Compound	Symmetry	Case	Theory	Remark	Electron effective mass [mₑ]	experimental value
LiNbO3-type ZnGeO3	R3c, #161	-	DFT (PBEsol)	-	0.22	-
Ga3Al2Sb5	I-4m2, #119	-	WC	doubtful: the gap is so narrow that the bands may be inverted	0.02	-
YScIn2N4	P-1, #2	-	DFT (PBE)	-	0.13	-
CaBaHf2O6	P4/mmm	-	r2SCAN meta-GGA	-	0.50	-
Ti2Si3C5	P3m1, #156	+0.8% [1-100] uniaxial strain	DFT (PBE)	doubtful	0.80	-
MoAsBr	R3m, #160	-	PBE+D3(BJ)	-	0.46	-
ZnTa2O6	P4_2/mnm, #136	-	r2SCAN meta-GGA	doubtful: the result may have an error that comes from the set-up or the analysis	1.45	-
KBiPb2O6	I-42m, #121	-	r2SCAN meta-GGA	-	2.66	-
ZrSSe	C2/m, #12	in the SnSSe lattice	r²SCAN+D3(BJ)	doubtful	0.58	-
Ga3AlAs4	Pmm2, #25	-	DFT (PBEsol)	-	0.05	-
CdSnO2	P4/nmm	at 1.5 GPa	DFT-LDA	-	0.61	-
SnSi5C6	P3m1	-4.5% biaxial strain in the (0001) plane	GFN1-xTB (tight binding)	-	1.09	-
RbLiMn3O6	C2, #5	-	PBE+U	doubtful	4.31	-
HfTi3O8	C2/m	+3.6% shear strain between [001] and [010]	GLLB-SC	doubtful	1.23	-
Ga6Se5S	-	sheet	r2SCAN meta-GGA	-	0.20	-
CuTaS3	Pnma, #62	-	DFT (PBEsol)	-	0.79	-
Cs3YBr6	Fm-3m, #225	-	DFT (PBEsol)	-	0.39	-
In3Ga2Al3P8	Cm, #8	under biaxial strain of -1.5% in the (001) plane	r2SCAN meta-GGA	doubtful	0.37	-
ScPb2TaO6	Pmm2, #25	-3% strain along [100], no Poisson relaxation	DFT (PBE)	-	0.34	-
Mg2SnGeN4	Pc, #7	-	mBJ	-	0.30	-
Al2NP	P-6m2, #187	-	PBE+D3(BJ)	-	0.13	-
HgTe	P3221	-	PBE+D3(BJ)-ATM+SOC	doubtful	0.50	HgTe (cubic, F-43m): electron mass 0.03 m_e
In3Ga2P5	I-4m2, #119	-2.4% [100] uniaxial strain	DFT-LDA	-	0.08	-
YGaN2	P3m1, #156	-	DFT (PBEsol)	-	0.18	-